Calculated properties

PtIrCu2 [Fm-3m], on the lattice of PtAgCu2 by WC → calculated band gap 0.00 eV
Ba2CaO3 [C2/c] by r²SCAN+D3(BJ) → calculated band gap 3.72 eV
NaAgCdS2 [P3m1] by HSE → calculated band gap 0.86 eV
CdZn5S4Se2 [P3m1], +3.38% shear strain between [11-20] and [1-100] by DD-RSH-CAM+SOC → calculated band gap 2.14 eV
In2GaAlSb4 [Pm] by evGW0@r²SCAN → calculated band gap 0.56 eV
ZnTi [P-6m2] by HSE → calculated band gap 0.00 eV
PtSeTe [P21/m] by HSE → calculated band gap 0.00 eV
InGaTe [P3m1] by r²SCAN → calculated band gap 0.00 eV
TaWSe3Te [P3m1] by rVV10 → calculated band gap 0.00 eV
Sn4SSeTe2 [R-3m] by v2-sregTM → calculated band gap 0.00 eV
Mg2Cu3S4Te [R3m], +3% uniaxial strain along [0001], other dimensions held by HSE → calculated band gap 0.00 eV
HfIrAgSn [I-4m2] by HSE → calculated band gap 0.43 eV
Ga7P5As2 [R3m] by DFT-LDA → calculated band gap 1.00 eV
Sr4BaS5 [I4/mmm], on the lattice of Sr4PbS5 by HSE → calculated band gap 3.20 eV
SrFe2S4 [I4/m] by r²SCAN → calculated band gap 1.25 eV
CdZnTe2 [R3m] by evGW0@PBEsol → calculated band gap 1.66 eV